First-principles data

We ran DFT-PBEsol on Ru2Cu3 in R-3m (-0.5% biaxial strain in the (0001) plane) and found that its cell parameter a is 2.613 Å, its c lattice constant is 31.40 Å, its theoretical density is 10.54 g/cm³, its average nearest-neighbour interatomic distance is 2.536 Å, its shortest Ru nearest-neighbour distance is 2.570 Å and its longest center-to-vertex distance in the Ru coordination polyhedron is 2.654 Å.
We ran DFT-PBEsol on Zn8S7Se in P3m1 (at 20 GPa) and found that its hole eff. mass (directional harmonic avg.) is 0.424 m_e.